Computed values

HSE predicts that W on Si's site near the interface of pseudomorphic Si0.75Ge0.25 on Si(001) (2.1 Å into the Si0.75Ge0.25 from interface 1, at a site bonded to 4 Si) (remark: one site in one model; this method missed its lab check) has an isotropic W-183 hyperfine coupling of the atom with the most spin (charge state -1) of -29.4 MHz.